near-interface dangling-bond defect on a Si atom bonded to three other Si atoms, in HfO2/SiO2 on (001) silicon, 0.6 Å into the Si from interface 1, the upper (001) face of Si against SiO2 | hybrid DFT (HSE06) (remark: one site in one model; one charge is only metastable; this method failed its lab check) | (+1/0) charge transition level above the Si VBM: -0.01 eV | distance of the (+1/0) trap level below EC of Si: 1.14 eV | (+1/0) charge transition level above the a-SiO2 VBM: 3.95 eV | trap level (+1/0) below EC of a-SiO2: 3.53 eV | (+1/0) charge transition level above the a-HfO2 VBM: 3.19 eV | trap level (+1/0) below EC of a-HfO2: 2.37 eV